When monoclinic Sn5S6 (C2/m) is calculated with r2SCAN, harmonic, the lowest Γ-point optical phonon frequency (r2SCAN, negative if imaginary) is -42 cm⁻¹, the highest q = 0 phonon frequency from the analytic part of the r2SCAN dynamical matrix is 271 cm⁻¹, the min. cell-doubling phonon freq. (r2SCAN, imaginary as negative) is -43 cm⁻¹, the largest-magnitude imaginary frequency in the r2SCAN phonon spectrum (shown as negative, 0 if none) is -43 cm⁻¹ and the maximum phonon energy ħω_max (r²SCAN) is 288 cm⁻¹.
When hexagonal GdNi4B (P6/mmm) is calculated with r2SCAN, harmonic, the lowest Γ-point optical phonon frequency (r2SCAN, negative if imaginary) is 84 cm⁻¹, the highest q = 0 phonon frequency from the analytic part of the r2SCAN dynamical matrix is 623 cm⁻¹, the min. cell-doubling phonon freq. (r2SCAN, imaginary as negative) is 58 cm⁻¹, the largest-magnitude imaginary frequency in the r2SCAN phonon spectrum (shown as negative, 0 if none) is 0 cm⁻¹, the maximum phonon energy ħω_max (r²SCAN) is 625 cm⁻¹ and the average phonon frequency (r2SCAN) is 236 cm⁻¹.
When orthorhombic NiSnSb (Pmn21) is calculated with r2SCAN, harmonic, the lowest Γ-point optical phonon frequency (r2SCAN, negative if imaginary) is 84 cm⁻¹, the highest q = 0 phonon frequency from the analytic part of the r2SCAN dynamical matrix is 239 cm⁻¹, the min. cell-doubling phonon freq. (r2SCAN, imaginary as negative) is 40 cm⁻¹, the largest-magnitude imaginary frequency in the r2SCAN phonon spectrum (shown as negative, 0 if none) is 0 cm⁻¹, the maximum phonon energy ħω_max (r²SCAN) is 239 cm⁻¹ and the average phonon frequency (r2SCAN) is 141 cm⁻¹.
When orthorhombic Sc5PS4 (Immm) is calculated with r2SCAN, harmonic, the lowest Γ-point optical phonon frequency (r2SCAN, negative if imaginary) is 114 cm⁻¹, the highest q = 0 phonon frequency from the analytic part of the r2SCAN dynamical matrix is 358 cm⁻¹, the min. cell-doubling phonon freq. (r2SCAN, imaginary as negative) is 61 cm⁻¹, the largest-magnitude imaginary frequency in the r2SCAN phonon spectrum (shown as negative, 0 if none) is 0 cm⁻¹, the maximum phonon energy ħω_max (r²SCAN) is 359 cm⁻¹ and the average phonon frequency (r2SCAN) is 228 cm⁻¹.
When orthorhombic Zr5Rh (Cmcm) is calculated with r2SCAN, harmonic, the lowest Γ-point optical phonon frequency (r2SCAN, negative if imaginary) is 39 cm⁻¹, the highest q = 0 phonon frequency from the analytic part of the r2SCAN dynamical matrix is 242 cm⁻¹, the min. cell-doubling phonon freq. (r2SCAN, imaginary as negative) is -26 cm⁻¹, the largest-magnitude imaginary frequency in the r2SCAN phonon spectrum (shown as negative, 0 if none) is -26 cm⁻¹ and the maximum phonon energy ħω_max (r²SCAN) is 248 cm⁻¹.
When triclinic Ag2F5 (P-1) is calculated with harmonic phonons (r2SCAN, with PBEsol+U's Born charges), the lowest Γ-point optical phonon frequency (r2SCAN, negative if imaginary) is 30 cm⁻¹, the highest q = 0 phonon frequency from the analytic part of the r2SCAN dynamical matrix is 578 cm⁻¹, the min. cell-doubling phonon freq. (r2SCAN, imaginary as negative) is 14 cm⁻¹, the largest-magnitude imaginary frequency in the r2SCAN phonon spectrum (shown as negative, 0 if none) is 0 cm⁻¹, the maximum phonon energy ħω_max (r²SCAN) is 601 cm⁻¹ and the average phonon frequency (r2SCAN) is 244 cm⁻¹.
We ran r2SCAN+rVV10, harmonic on rhombohedral PtSnSi (R-3m) and found that its lowest Γ-point optical phonon frequency (r2SCAN, negative if imaginary) is 54 cm⁻¹, its highest q = 0 phonon frequency from the analytic part of the r2SCAN dynamical matrix is 340 cm⁻¹, its min. cell-doubling phonon freq. (r2SCAN, imaginary as negative) is 35 cm⁻¹, its largest-magnitude imaginary frequency in the r2SCAN phonon spectrum (shown as negative, 0 if none) is 0 cm⁻¹, its maximum phonon energy ħω_max (r²SCAN) is 373 cm⁻¹ and its average phonon frequency (r2SCAN) is 172 cm⁻¹.
We ran r2SCAN, harmonic on hexagonal LaCuSi (P63/mmc) and found that its lowest Γ-point optical phonon frequency (r2SCAN, negative if imaginary) is 81 cm⁻¹, its highest q = 0 phonon frequency from the analytic part of the r2SCAN dynamical matrix is 282 cm⁻¹, its min. cell-doubling phonon freq. (r2SCAN, imaginary as negative) is 52 cm⁻¹, its largest-magnitude imaginary frequency in the r2SCAN phonon spectrum (shown as negative, 0 if none) is 0 cm⁻¹, its maximum phonon energy ħω_max (r²SCAN) is 314 cm⁻¹ and its average phonon frequency (r2SCAN) is 160 cm⁻¹.
We ran r2SCAN, harmonic on hexagonal Ti2PbC (P63/mmc) and found that its lowest Γ-point optical phonon frequency (r2SCAN, negative if imaginary) is 44 cm⁻¹, its highest q = 0 phonon frequency from the analytic part of the r2SCAN dynamical matrix is 603 cm⁻¹, its min. cell-doubling phonon freq. (r2SCAN, imaginary as negative) is 32 cm⁻¹, its largest-magnitude imaginary frequency in the r2SCAN phonon spectrum (shown as negative, 0 if none) is 0 cm⁻¹, its maximum phonon energy ħω_max (r²SCAN) is 603 cm⁻¹ and its average phonon frequency (r2SCAN) is 286 cm⁻¹.
When hexagonal CaPd5 (P6/mmm) is calculated with r2SCAN, harmonic, the lowest Γ-point optical phonon frequency (r2SCAN, negative if imaginary) is 52 cm⁻¹, the highest q = 0 phonon frequency from the analytic part of the r2SCAN dynamical matrix is 273 cm⁻¹, the min. cell-doubling phonon freq. (r2SCAN, imaginary as negative) is 31 cm⁻¹, the largest-magnitude imaginary frequency in the r2SCAN phonon spectrum (shown as negative, 0 if none) is 0 cm⁻¹, the maximum phonon energy ħω_max (r²SCAN) is 290 cm⁻¹ and the average phonon frequency (r2SCAN) is 137 cm⁻¹.
We ran r2SCAN+rVV10, harmonic on CsSc2F7 (Cmmm) and found that its lowest Γ-point optical phonon frequency (r2SCAN, negative if imaginary) is 63 cm⁻¹, its highest q = 0 phonon frequency from the analytic part of the r2SCAN dynamical matrix is 521 cm⁻¹, its min. cell-doubling phonon freq. (r2SCAN, imaginary as negative) is -24 cm⁻¹, its largest-magnitude imaginary frequency in the r2SCAN phonon spectrum (shown as negative, 0 if none) is -24 cm⁻¹ and its maximum phonon energy ħω_max (r²SCAN) is 591 cm⁻¹.
We ran r2SCAN, harmonic on orthorhombic MgAl2SiN4 (Pmn21) and found that its lowest Γ-point optical phonon frequency (r2SCAN, negative if imaginary) is 230 cm⁻¹, its highest q = 0 phonon frequency from the analytic part of the r2SCAN dynamical matrix is 889 cm⁻¹, its min. cell-doubling phonon freq. (r2SCAN, imaginary as negative) is 161 cm⁻¹, its largest-magnitude imaginary frequency in the r2SCAN phonon spectrum (shown as negative, 0 if none) is 0 cm⁻¹, its maximum phonon energy ħω_max (r²SCAN) is 983 cm⁻¹ and its average phonon frequency (r2SCAN) is 532 cm⁻¹.
When cubic Ti3WN4 (Pm-3m) is calculated with r2SCAN, harmonic, the lowest Γ-point optical phonon frequency (r2SCAN, negative if imaginary) is -97 cm⁻¹, the highest q = 0 phonon frequency from the analytic part of the r2SCAN dynamical matrix is 533 cm⁻¹, the min. cell-doubling phonon freq. (r2SCAN, imaginary as negative) is 47 cm⁻¹, the largest-magnitude imaginary frequency in the r2SCAN phonon spectrum (shown as negative, 0 if none) is -97 cm⁻¹ and the maximum phonon energy ħω_max (r²SCAN) is 656 cm⁻¹.
When MnRu3 (P63/mmc) is calculated with r2SCAN, harmonic, the lowest Γ-point optical phonon frequency (r2SCAN, negative if imaginary) is 125 cm⁻¹, the highest q = 0 phonon frequency from the analytic part of the r2SCAN dynamical matrix is 235 cm⁻¹, the min. cell-doubling phonon freq. (r2SCAN, imaginary as negative) is 94 cm⁻¹, the largest-magnitude imaginary frequency in the r2SCAN phonon spectrum (shown as negative, 0 if none) is 0 cm⁻¹, the maximum phonon energy ħω_max (r²SCAN) is 265 cm⁻¹ and the average phonon frequency (r2SCAN) is 186 cm⁻¹.
We ran r2SCAN+rVV10, harmonic on tetragonal Cd3BeTe4 (I-42m) and found that its lowest Γ-point optical phonon frequency (r2SCAN, negative if imaginary) is 40 cm⁻¹, its highest q = 0 phonon frequency from the analytic part of the r2SCAN dynamical matrix is 420 cm⁻¹, its min. cell-doubling phonon freq. (r2SCAN, imaginary as negative) is 31 cm⁻¹, its largest-magnitude imaginary frequency in the r2SCAN phonon spectrum (shown as negative, 0 if none) is 0 cm⁻¹, its maximum phonon energy ħω_max (r²SCAN) is 430 cm⁻¹ and its average phonon frequency (r2SCAN) is 142 cm⁻¹.
When rhombohedral GdNi3Al9 (R32) is calculated with r2SCAN, harmonic, the lowest Γ-point optical phonon frequency (r2SCAN, negative if imaginary) is 110 cm⁻¹, the highest q = 0 phonon frequency from the analytic part of the r2SCAN dynamical matrix is 429 cm⁻¹, the min. cell-doubling phonon freq. (r2SCAN, imaginary as negative) is 63 cm⁻¹, the largest-magnitude imaginary frequency in the r2SCAN phonon spectrum (shown as negative, 0 if none) is 0 cm⁻¹, the maximum phonon energy ħω_max (r²SCAN) is 430 cm⁻¹ and the average phonon frequency (r2SCAN) is 247 cm⁻¹.